Calculated properties

When Co4Al3Si (Im-3m) is calculated with PET-OMat-S (machine-learned potential), the volume is 11.3 Å³ per atom.